{"formula": "reaction Al(C2H5)3* → Al(C2H5)2* + C2H5* on Al-terminated θ-CuAl2(001) precovered with 15.7 Al per nm²", "case": "slab cell with a surface area of 1.46 nm²", "xc": "rev-vdW-DF2", "remark": "this method missed its lab check on clean surfaces' barriers; the surface itself rearranges; no saddle, as the path falls straight to the products", "energy of the proposed path's top above the adsorbed reactant [eV]": 0.05, "energy of the proposed path's top relative to the gas-phase reactant [eV]": -1.11}
{"formula": "aqueous cleavage of the B-O bond of B(OH)2-OSi(OH)3 (a cluster model of borosilicate glass) by water (helped by F⁻)", "case": "with 3 extra explicit water molecules and 1 M etchant, via an associative route", "xc": "r²SCAN-D4/SMD//B3LYP-D4", "remark": "this method missed its lab check", "Gibbs energy of the product complex relative to the separated reactants (25 °C) [kJ/mol]": -8.2}